formula; symmetry; case; theory; result
Al3Cu; P4_2/n, no. 86; -; DFT (r2SCAN); "imaginary part of the dielectric constant due to interband transitions at 3 eV 12; imaginary part of the dielectric constant due to interband transitions at 5 eV 3.5"
Cu4La4O4SSe3; P4mm, no. 99; -; hybrid DFT (HSE06); calculated Eg (with SOC) 2.72 eV
InO13Pb4Sb3; R3m, no. 160; -; DFT (r2SCAN); ΔE(VB1–VB2) 0.00 eV
Al2Au8Zn; C2/m, no. 12; -; DFT (r2SCAN); "Vzz(Zn) -6.34 ×10²¹ V/m²; EFG asymmetry (Zn) 0.91; Zn NQCC (absolute value) 18.7 MHz; highest NQR transition frequency for Zn 5.02 MHz; Vzz(Al) 1.51 ×10²¹ V/m²; EFG asymmetry (Al) 0.16"
NASICON-type KO12P3Sn2; -; -; DFT (r2SCAN); "Vzz(P) 0.63 ×10²¹ V/m²; EFG asymmetry (P) 0.87"
AuGeTe; Pca2_1, no. 29; -; hybrid DFT (HSE06); calculated Eg (with SOC) 0.00 eV
Ba2Pd2Sn; Immm; -; DFT (r2SCAN); "CIELAB lightness L* 75; CIELAB a* -3; color parameter b* 1; CIELAB chroma C* 3"
Sc8CO4N3; R-3m; -; DFT (r2SCAN); "imaginary part of the dielectric constant due to interband transitions at 3 eV 2.8; imaginary part of the dielectric constant due to interband transitions at 5 eV 3.8"
In5Ir2Ti4; P2/m, no. 10; -; DFT (r2SCAN); "plasma frequency 1.96 eV; square root of the mean-square Fermi velocity 2.81 ×10⁵ m/s; λ × ρ0 40.6 ×10⁻¹⁶ Ω m²; minimum plasma frequency 1.48 eV; largest principal value of ωp 2.20 eV; product of resistivity and electron mean free path along the most favourable axis 31.0 ×10⁻¹⁶ Ω m²"
Cl5Cs3Ni; P-1, no. 2; -; r2SCAN+U+rVV10 shifted to the HSE06 gap; "n(0) 1.66; optical permittivity ε_opt 2.74; optical constant n at 589 nm 1.68; birefringence in the long-wavelength limit 0.024; optical birefringence at 589 nm 0.028; Abbe's number 42"
AuCaCuY; Amm2, no. 38; -; DFT (r2SCAN); mean atomic volume 23.4 Å³ per atom
Zr2AuAl; I4/mmm; -; DFT (r2SCAN); DOS at EF 0.90 per eV per atom
BiCo2Ti8; C2/m, no. 12; -; DFT (r2SCAN); "Vzz(Co) 4.36 ×10²¹ V/m²; EFG asymmetry (Co) 0.25; Co NQCC (absolute value) 44.3 MHz; highest NQR transition frequency for Co 9.44 MHz; Vzz(Bi) -17.8 ×10²¹ V/m²; EFG asymmetry (Bi) 0.48"
BaMo2NiO8; R-3, no. 148; -; r2SCAN+U shifted to the HSE06 gap; "n(0) 2.05; optical permittivity ε_opt 4.21; optical constant n at 589 nm 2.11; birefringence in the long-wavelength limit 0.062; optical birefringence at 589 nm 0.068; Abbe's number 28"
CeOs2Si2; I4/mmm, no. 139; -; DFT (r2SCAN); "CIELAB lightness L* 73; CIELAB a* 1; color parameter b* 1; CIELAB chroma C* 2"
K3O6PtSr2; C2/m, no. 12; -; hybrid DFT (HSE06); "max abs(m) in Pt atomic spheres 0.41 Bohr magnetons; max abs(m) in O atomic spheres 0.11 Bohr magnetons"
Cu2La2Sn; Cmmm, no. 65; -; DFT (r2SCAN); "Cu–Cu nearest-neighbor distance 2.58 Å; minimum copper–tin bond distance d_min 2.88 Å; minimum lanthanum–copper bond distance d_min 3.05 Å"
MnNbOF5·4H2O; P21; -; r2SCAN+U+rVV10; "Vzz(Mn) 1.46 ×10²¹ V/m²; EFG asymmetry (Mn) 0.65; Mn NQCC (absolute value) 11.7 MHz; highest NQR transition frequency for Mn 3.27 MHz; Vzz(Nb) -12.5 ×10²¹ V/m²; EFG asymmetry (Nb) 0.11"
LiIn2VCl5; Cmc21; -; r2SCAN+U+rVV10; "effective density of states at the valence band edge at 300 K 5.8e+19 cm⁻³; E(VB) − E(VB−1) in the spin channel of the valence-band maximum 0.03 eV; absolute energy difference between the majority- and minority-spin VBMs 0.53 eV"
AsO7Sc3; C222_1, no. 20; -; hybrid DFT (HSE06); calculated energy band gap 5.07 eV
C17H16N2; P-1, no. 2; -; r2SCAN + spin-orbit coupling; "spin-orbit-induced spin splitting in the valence band 0.00 meV; linear spin-splitting coefficient for holes 0.00 eV Å; energy separation of the spin-split conduction bands 0.00 meV; k-linear conduction-band spin-splitting coefficient 0.00 eV Å"
RbIn2CrBr6; P21/c; -; r2SCAN+U+rVV10; site-resolved magnetic moment (Cr) 2.92 Bohr magnetons
ordered Hf0.75Ti0.25Se2; R-3m, no. 166; -; r2SCAN+rVV10; ΔE(VB1–VB2) 0.00 eV
MnPd9Sn2; P4/mmm, no. 123; 119Sn Mössbauer parameters; DFT (r2SCAN); "isomeric shift of Sn referred to CaSnO3 or SnO2 1.67 mm/s; quadrupole splitting ΔEQ of Sn 0.06 mm/s; Vzz(Sn) -0.71 ×10²¹ V/m²; EFG asymmetry (Sn) 0.00"
Br6LiRe; C2/m, no. 12; -; r2SCAN+rVV10; net magnetization 0.25 Bohr magnetons per atom
AuNi3Si6; R-3m, no. 166; -; DFT (r2SCAN); formation energy per atom -0.34 eV atom⁻¹
CrIrPt2; P4/mmm, no. 123; -; DFT (r2SCAN); "resistivity–mean free path product along the worst axis 6.62 ×10⁻¹⁶ Ω m²; transport spin polarization Pt 30 %"
CuFeS4; P2/m, no. 10; -; DFT (r2SCAN); "S–S nearest-neighbor distance 2.07 Å; minimum iron–sulfur bond distance d_min 2.26 Å; minimum copper–sulfur bond distance d_min 2.41 Å"
Ag6Zn12Al; R-3; -; DFT (r2SCAN); DOS at EF 0.17 per eV per atom
Ru4ZnZr3; R-3m, no. 166; -; DFT (r2SCAN); interband ε2 averaged over 800–2500 nm 38
Ba5Sb2OS; P4/mmm; -; r2SCAN + spin-orbit coupling; "spin-orbit-induced spin splitting in the valence band 0.00 meV; linear spin-splitting coefficient for holes 0.00 eV Å; energy separation of the spin-split conduction bands 0.00 meV; k-linear conduction-band spin-splitting coefficient 0.00 eV Å"
PrTbNBr3; C2/m; -; r2SCAN+rVV10; mean atomic volume 27.0 Å³ per atom